Q: What does PBEsol give for tetragonal BaSr2Hf3O9 (barium strontium hafnium oxide) [P4/mmm, tetragonal]?
A: The average electron effective mass is 0.46 mₑ.

Task: estimate the PBEsol result for Ni5Si3 [Cmmm] (remark: without LO-TO splitting).
Answer: highest-frequency Γ mode without LO–TO splitting 454 cm⁻¹

Task: estimate the PBE result for tetragonal Sr2RuBiO6 (strontium ruthenium bismuth oxide) [P4/mmm, tetragonal] (constrained to the Sr2RuNbO6 lattice).
Answer: mean distance to the closest neighbouring atom 2.127 angstrom and mean distance between the bismuth site and the 6 closest atoms 2.029 angstrom

Task: estimate the HSE06 result for rhombohedral Hg2Mg3S4Se [R3m, rhombohedral] ((0001)-plane biaxial strain: +2%).
Answer: calculated lowest direct band-gap energy E_dir 1.133 eV